Q: What does RPA@PBEsol//r2SCAN+rVV10 give for ZnEt2 adsorbed on α-cristobalite SiO2(101) with 2.4 OSiMe3 and 2.4 OH per nm² (coverage 0.61 per nm², intact) (remark: not checked against measurements; distant slab atoms move, so it may depend on the cell's size; one of several forms of this termination)?
A: The adsorption energy (negative if bound) is -0.53 eV.